HfSi2 in Cmcm, C49 structure, axes c < a < b, in tension along [001], other stresses relaxed by r2SCAN (remark: past the first instability in r2SCAN) -> transverse strain along [100] at 12.5% tensile strain -2.8 %, transverse strain along [100] at 15% tensile strain -3.2 %, transverse strain along [100] at 17.5% tensile strain -3.6 %, transverse strain along [100] at 20% tensile strain -4.3 %, transverse strain along [100] at 22.5% tensile strain -4.8 %, transverse strain along [100] at 25% tensile strain -5.8 %
Ga2O3 in R-3c, corundum-type structure, in tension along [10-10], other stresses relaxed by r2SCAN -> transverse strain along [-12-10] at 1% tensile strain -0.4 %, transverse strain along [-12-10] at 2.5% tensile strain -1.0 %, transverse strain along [-12-10] at 5% tensile strain -2.1 %, transverse strain along [-12-10] at 7.5% tensile strain -3.3 %, transverse strain along [-12-10] at 8.8% tensile strain -3.9 %, transverse strain along [-12-10] at 10% tensile strain -4.6 %
cubic barium metastannate in Pm-3m, No. 221, cubic perovskite, uniaxial tension along [100], lateral stresses relaxed by r2SCAN (remark: past the first instability in r2SCAN) -> transverse strain along [010] at 7.5% tensile strain -1.5 %, transverse strain along [010] at 10% tensile strain -2.0 %, transverse strain along [010] at 12.5% tensile strain -2.3 %, transverse strain along [010] at 15% tensile strain -2.7 %, transverse strain along [010] at 17.5% tensile strain -3.0 %, transverse strain along [010] at 20% tensile strain -3.3 %
Ge in Fd-3m, ordered alloy with Sn on 1 of 16 Ge sites, neutral Ge15Sn cell of symmetry R3m, in tension along [111], other stresses relaxed by r2SCAN -> lateral strain normal to both the tensile axis and [1-10] at 15% elongation -1.3 %, lateral strain normal to both the tensile axis and [1-10] at 17.5% elongation -1.5 %, lateral strain normal to both the tensile axis and [1-10] at 20% elongation -1.7 %
cubic tantalum(IV) carbide in Fm-3m, No. 225, tensile axis ∥ [100], all other σ_ij = 0 by r2SCAN (remark: past the first instability in r2SCAN) -> lateral strain normal to both the tensile axis and [010] at 5% elongation -0.7 %
SiC in P63mc, 6H polytype, in tension along [2-1-10], other stresses relaxed by r2SCAN -> lateral strain normal to both the tensile axis and [0001] at 1% elongation -0.2 %, lateral strain normal to both the tensile axis and [0001] at 2.5% elongation -0.5 %, lateral strain normal to both the tensile axis and [0001] at 5% elongation -1.0 %, lateral strain normal to both the tensile axis and [0001] at 7.5% elongation -1.5 %, lateral strain normal to both the tensile axis and [0001] at 10% elongation -2.1 %, lateral strain normal to both the tensile axis and [0001] at 12.5% elongation -2.7 %
cubic ceric oxide in Fm-3m, No. 225, CaF2 prototype, tensile axis ∥ [100], all other σ_ij = 0 by r2SCAN (remark: run without spin, though a magnetic state lies lower at the highest stress; past the first instability in r2SCAN) -> lateral strain normal to both the tensile axis and [010] at 52.5% elongation -2.2 %, lateral strain normal to both the tensile axis and [010] at 55% elongation -2.1 %, lateral strain normal to both the tensile axis and [010] at 57.5% elongation -2.0 %
Re in P63/mmc, in tension along [10-10], other stresses relaxed by r2SCAN (remark: in r2SCAN the structure is unstable, or nearly so, even before it's strained) -> lateral strain normal to both the tensile axis and [-12-10] at 15% elongation -4.3 %, lateral strain normal to both the tensile axis and [-12-10] at 17.5% elongation -5.1 %, lateral strain normal to both the tensile axis and [-12-10] at 20% elongation -5.8 %, lateral strain normal to both the tensile axis and [-12-10] at 22.5% elongation -6.7 %, lateral strain normal to both the tensile axis and [-12-10] at 25% elongation -7.6 %, lateral strain normal to both the tensile axis and [-12-10] at 27.5% elongation -8.7 %
tetragonal tantalum trialuminide in I4/mmm, No. 139, D0₂₂ lattice compressed along [110] under uniaxial stress, transverse and shear stresses relaxed by r2SCAN -> transverse strain perpendicular to the loading direction and to [001] at 0.8% compressive strain 0.1 %, transverse strain perpendicular to the loading direction and to [001] at 2% compressive strain 0.2 %, transverse strain perpendicular to the loading direction and to [001] at 4% compressive strain 0.4 %, transverse strain perpendicular to the loading direction and to [001] at 6% compressive strain 0.5 %, transverse strain perpendicular to the loading direction and to [001] at 8% compressive strain 0.7 %, transverse strain perpendicular to the loading direction and to [001] at 10% compressive strain 0.9 %
tetragonal pentatungsten trisilicide in I4/mcm, No. 140, W5Si3-type phase, stretched in the [110] direction under uniaxial stress conditions by r2SCAN -> transverse strain along [001] at 1% tensile strain -0.3 %, transverse strain along [001] at 2.5% tensile strain -0.6 %, transverse strain along [001] at 5% tensile strain -1.2 %, transverse strain along [001] at 7.5% tensile strain -1.8 %, transverse strain along [001] at 10% tensile strain -2.4 %
WC in P-6m2, WC-type structure, under a constant hydrostatic pressure of 4 GPa, in tension along [2-1-10], other stresses relaxed, stress and strain counted from the hydrostatic state by r2SCAN -> lateral strain normal to both the tensile axis and [0001] at 15% elongation -4.7 %, lateral strain normal to both the tensile axis and [0001] at 17.5% elongation -5.5 %, lateral strain normal to both the tensile axis and [0001] at 20% elongation -6.4 %, lateral strain normal to both the tensile axis and [0001] at 22.5% elongation -7.5 %, lateral strain normal to both the tensile axis and [0001] at 25% elongation -8.8 %, lateral strain normal to both the tensile axis and [0001] at 27.5% elongation -10.2 %
cubic boron monoarsenide in F-43m, No. 216, uniaxial tension along [100] superimposed on a constant hydrostatic pressure of 4 GPa, other stress components relaxed, stress and strain relative to the hydrostatic state by r2SCAN -> lateral strain normal to both the tensile axis and [010] at 1% elongation -0.2 %, lateral strain normal to both the tensile axis and [010] at 2.5% elongation -0.5 %, lateral strain normal to both the tensile axis and [010] at 5% elongation -0.9 %, lateral strain normal to both the tensile axis and [010] at 7.5% elongation -1.2 %, lateral strain normal to both the tensile axis and [010] at 10% elongation -1.4 %, lateral strain normal to both the tensile axis and [010] at 12.5% elongation -1.6 %
cubic beryllium telluride in F-43m, No. 216, tensile axis ∥ [100], all other σ_ij = 0 by r2SCAN -> transverse strain along [010] at 15% tensile strain -2.8 %, transverse strain along [010] at 17.5% tensile strain -3.1 %, transverse strain along [010] at 20% tensile strain -3.3 %, transverse strain along [010] at 22.5% tensile strain -3.4 %, transverse strain along [010] at 25% tensile strain -3.5 %, transverse strain along [010] at 27.5% tensile strain -3.6 %
tetragonal diplatinum silicide in I4/mmm, No. 139, tensile axis ∥ [001], all other σ_ij = 0 by r2SCAN -> lateral strain normal to both the tensile axis and [100] at 1% elongation -0.3 %, lateral strain normal to both the tensile axis and [100] at 2.5% elongation -0.7 %, lateral strain normal to both the tensile axis and [100] at 5% elongation -1.4 %, lateral strain normal to both the tensile axis and [100] at 7.5% elongation -2.0 %, lateral strain normal to both the tensile axis and [100] at 10% elongation -2.6 %, lateral strain normal to both the tensile axis and [100] at 12.5% elongation -3.1 %
cubic CuBe in Pm-3m, No. 221, tensile axis ∥ [110], all other σ_ij = 0 by r2SCAN (remark: past the first instability in r2SCAN) -> lateral strain normal to both the tensile axis and [001] at 22.5% elongation 2.3 %, lateral strain normal to both the tensile axis and [001] at 25% elongation 2.4 %
hexagonal dipalladium silicide in P-62m, No. 189, Fe2P-type phase, stretched in the [0001] direction under uniaxial stress conditions by r2SCAN (remark: past the first instability in r2SCAN) -> lateral strain normal to both the tensile axis and [2-1-10] at 42.5% elongation -8.2 %, lateral strain normal to both the tensile axis and [2-1-10] at 45% elongation -8.4 %, lateral strain normal to both the tensile axis and [2-1-10] at 47.5% elongation -8.5 %, lateral strain normal to both the tensile axis and [2-1-10] at 50% elongation -8.7 %
cubic scandium trialuminide in Pm-3m, No. 221, L1_2 structure, at 4 GPa hydrostatic pressure, uniaxial tension along [111], other stresses relaxed, stress and strain measured from the pressurized state by r2SCAN (remark: past the first instability in r2SCAN) -> transverse strain along [1-10] at 17.5% tensile strain -1.6 %, transverse strain along [1-10] at 20% tensile strain -1.7 %, transverse strain along [1-10] at 22.5% tensile strain -1.8 %, transverse strain along [1-10] at 25% tensile strain -2.0 %, transverse strain along [1-10] at 27.5% tensile strain -2.0 %, transverse strain along [1-10] at 30% tensile strain -2.0 %
SiO2 in P41212, α-cristobalite structure, in tension along [001], other stresses relaxed by r2SCAN (remark: past the first instability in r2SCAN) -> lateral strain normal to both the tensile axis and [100] at 16.2% elongation 1.9 %, lateral strain normal to both the tensile axis and [100] at 17.5% elongation 1.4 %, lateral strain normal to both the tensile axis and [100] at 20% elongation 0.5 %, lateral strain normal to both the tensile axis and [100] at 22.5% elongation -0.4 %, lateral strain normal to both the tensile axis and [100] at 25% elongation -1.2 %, lateral strain normal to both the tensile axis and [100] at 27.5% elongation -2.0 %
CoFe in Pm-3m, in tension along [111], other stresses relaxed by PBEsol (remark: past the first instability in PBEsol) -> lateral strain normal to both the tensile axis and [1-10] at 35% elongation -7.1 %
NbSi2 in P6222, C40 structure, in tension along [2-1-10], other stresses relaxed by r2SCAN -> lateral strain normal to both the tensile axis and [0001] at 1% elongation -0.1 %, lateral strain normal to both the tensile axis and [0001] at 2.5% elongation -0.3 %, lateral strain normal to both the tensile axis and [0001] at 5% elongation -0.6 %, lateral strain normal to both the tensile axis and [0001] at 7.5% elongation -0.9 %, lateral strain normal to both the tensile axis and [0001] at 10% elongation -1.0 %, lateral strain normal to both the tensile axis and [0001] at 12.5% elongation -1.3 %
hexagonal tungsten(IV) sulfide in P63/mmc, No. 194, 2H, tensile loading ∥ [2-1-10], uniaxial stress state by r2SCAN+rVV10 (remark: the structure may change to another form before the highest stress) -> lateral strain normal to both the tensile axis and [0001] at 15.3% elongation -4.7 %, lateral strain normal to both the tensile axis and [0001] at 15.6% elongation -4.8 %, lateral strain normal to both the tensile axis and [0001] at 15.9% elongation -5.0 %, lateral strain normal to both the tensile axis and [0001] at 16.2% elongation -5.2 %, lateral strain normal to both the tensile axis and [0001] at 16.6% elongation -5.2 %, lateral strain normal to both the tensile axis and [0001] at 16.9% elongation -5.5 %